Simulation summary

With DD-RSH-CAM, we obtain for interstitial boron in diamond (carbon) (remark: a lower state may be missing; the guest may have taken a host atom's site; this method missed its lab check) a lowest stable charge of -2 e.

With DFT-HSE06, we obtain for cerium at the silicon position in alpha-quartz silicon dioxide (remark: a further charge may be stable; not checked against measurements) a lowest stable charge of -1 e.

Calculations on Ga on C's site in 3C-SiC in F-43m with DFT-HSE06 (remark: not checked against measurements) yield a lowest stable charge of -1 e.

Calculations on fluorine at the arsenic position in zinc-blende aluminum arsenide in #216 with DD-RSH-CAM (remark: a charge may not be stable) yield a lowest stable charge of -2 e.

With r2SCAN+rVV10 with HSE06 band edges, we obtain for zinc at the tungsten position in tungstenite (tungsten disulphide) in #194 (remark: a lower state may be missing) a lowest stable charge of -2 e.

Calculations on interstitial molybdenum in zinc telluride (ZnTe) in #216 with DFT-HSE06 (remark: a lower state may be missing; this method missed its lab check) yield a lowest stable charge of 0.00 e.

With r2SCAN with HSE06 band edges, we obtain for palladium at the silicon position in α-silicon nitride (on the 6c site with 4 N neighbours at a mean 1.74 Å) a lowest stable charge of -4 e.

With r2SCAN with HSE06 band edges, we obtain for interstitial ruthenium in calcium fluoride (CaF2) in #225 (remark: a lower state may be missing; a charge may not be stable; a further charge may be stable) a lowest stable charge of -4 e.

Calculations on chromium at the gallium position in zinc-blende gallium(III) phosphide in #216 with r2SCAN with HSE06 band edges (remark: a charge may not be stable; this method missed its lab check) yield a lowest stable charge of -2 e.

With DD-RSH-CAM, we obtain for interstitial tantalum in 3R-indium monoselenide (remark: a lower state may be missing; a further charge may be stable; this method missed its lab check) a lowest stable charge of -1 e.

Calculations on interstitial nitrogen in zinc-blende aluminium phosphide in #216 with r2SCAN with HSE06 band edges (remark: a lower state may be missing) yield a lowest stable charge of -1 e.

Calculations on Nb on In's site in zinc-blende InAs in F-43m with DD-RSH-CAM (remark: this method missed its lab check) yield a lowest stable charge of 0.00 e.

Calculations on Li on W's site in 2H-WSe2 in P63/mmc with DD-RSH-CAM yield a lowest stable charge of -2 e.

With r2SCAN with HSE06 band edges, we obtain for bromine at the oxygen position in β-gallia (on the 4i site with 3 Ga neighbours at a mean 1.91 Å) (remark: a further charge may be stable; this method missed its lab check) a lowest stable charge of 0.00 e.

Calculations on interstitial Pd in cubic Y2O3 in Ia-3 with DFT-HSE06 (remark: a further charge may be stable; a lower state may be missing; a charge may not be stable; the carriers may be the host's own; this method missed its lab check) yield a lowest stable charge of -3 e.

With DFT-HSE06, we obtain for interstitial ruthenium in 2H-molybdenum(IV) sulfide (remark: a lower state may be missing; a charge may not be stable; a further charge may be stable; this method missed its lab check) a lowest stable charge of -2 e.

With DFT-HSE06, we obtain for titanium at the aluminum position in YAG (yttrium aluminum garnet) in #230 (on the 16a site with 6 O neighbours at a mean 1.92 Å) (remark: the carriers may be the host's own; a charge may not be stable; this method missed its lab check) a lowest stable charge of -1 e.

With DFT-HSE06, we obtain for interstitial arsenic in ordered In0.125Al0.875N in #8 (an ordered alloy) (remark: a lower state may be missing; this method missed its lab check) a lowest stable charge of -1 e.

Calculations on interstitial copper in wurtzite beryllia in #186 with DD-RSH-CAM (remark: a lower state may be missing; the carriers may be the host's own; a further charge may be stable; this method missed its lab check) yield a lowest stable charge of -1 e.

With DD-RSH-CAM, we obtain for tantalum at the hafnium position in ordered Hf0.5Zr0.5O2 in #65 (remark: the carriers may be the host's own; a charge may not be stable; a further charge may be stable; this method missed its lab check) a lowest stable charge of -3 e.

Calculations on Ba on Zr's site in monoclinic ZrO2 in P21/c with r2SCAN with HSE06 band edges (remark: a further charge may be stable) yield a lowest stable charge of -2 e.

Calculations on interstitial palladium in h-boron nitride with r2SCAN+rVV10 with HSE06 band edges (remark: a lower state may be missing) yield a lowest stable charge of -2 e.

With DD-RSH-CAM, we obtain for Ni on Si's site in zinc-blende GeSi in F-43m (remark: a further charge may be stable; a charge may not be stable; this method missed its lab check) a lowest stable charge of -2 e.

Calculations on tantalum at the germanium position in α-germanium monotelluride in #160 with r2SCAN+rVV10 with HSE06 band edges (remark: a further charge may be stable; this method missed its lab check) yield a lowest stable charge of -1 e.

With DFT-HSE06, we obtain for interstitial palladium in periclase (magnesia) (remark: a lower state may be missing; this method missed its lab check) a lowest stable charge of 0.00 e.

Calculations on interstitial chlorine in ordered Sc0.125Al0.875N in #8 (an ordered alloy) with DFT-HSE06 (remark: a lower state may be missing; this method missed its lab check) yield a lowest stable charge of -1 e.

With DD-RSH-CAM, we obtain for interstitial molybdenum in 2H-aluminum nitride (remark: a lower state may be missing; a further charge may be stable; this method missed its lab check) a lowest stable charge of 0.00 e.

Calculations on substitutional potassium in diamond cubic silicon with DD-RSH-CAM (remark: a further charge may be stable) yield a lowest stable charge of -1 e.

With DFT-HSE06, we obtain for copper at the germanium position in ordered Ge0.25Si0.75 in #115 (an ordered alloy) (remark: a charge may not be stable; a further charge may be stable; this method missed its lab check) a lowest stable charge of -2 e.

Calculations on interstitial fluorine in α-aluminium oxide with DFT-HSE06 (remark: a lower state may be missing; this method missed its lab check) yield a lowest stable charge of -1 e.

With DFT-HSE06, we obtain for Gd on Ge's site in diamond-cubic Ge in Fd-3m (remark: this method missed its lab check) a lowest stable charge of -1 e.

With DFT-HSE06, we obtain for carbon at the oxygen position in alpha-stannous oxide (remark: a further charge may be stable; a charge may not be stable; this method missed its lab check) a lowest stable charge of -2 e.